Calculated properties

TiTaSi2 [P4/mmm]
functional: r²SCAN+rVV10
electronic DOS in a window of about ±0.2 eV centered on the Fermi energy: 0.538 states/eV per atom
⟨vF⟩: 4.589 10⁵ m/s

TiMoSe4 [P-3m1]
functional: rev-vdW-DF2
electronic DOS in a window of about ±0.2 eV centered on the Fermi energy: 0.374 states/eV per atom
intraband plasma frequency ωp (isotropic average): 2.568 eV
ħω_p,ab: 3.134 eV
Drude plasma energy ħω_p along the c axis: 0.391 eV
direction-averaged ρλ: 32.44 10⁻¹⁶ Ω m²
ρλ figure of merit for basal-plane transport: 22.02 10⁻¹⁶ Ω m²